Simulation summary

formula; case; method; remark; tin-fluorine distance in the transition-state geometry, for the bond that forms [Å]; O-H distance at the transition state (a bond that the reaction forms, shorter of two) [Å]; O-H distance at the transition state (a bond that the reaction forms, longer of two) [Å]; fluorine-hydrogen distance in the transition-state geometry, for the bond that breaks [Å]; oxygen-hydrogen distance in the transition-state geometry, for the bond that breaks [Å]; ω_imag at the TS, lower bound on its absolute value [cm^-1]
surface-fluorinated rutile SnO2(110) with F coverages of 4.7 nm⁻² (terminal) and 4.7 nm⁻² (bridging); etch step *SnF + *O + HF(g) + H2O(g) → *SnF-F + *O-H + H2O(g), where F is shared with Sn and Sn (HF splitting its H-F bond over SnF and O, with H2O as the proton's relay), 1.29 nm² slab cell; r2SCAN+rVV10; "sensitive to the slab's thickness; the saddle covers only a later part of the step"; 3.66; 0.99; 2.91; 1.93; 0.98; 131